Computed values

At the DFT (r2SCAN) level, Mg3 Tm1 (space group P63/mmc) shows a density of Tm d states at the Fermi level of 2.22 per eV per Tm atom.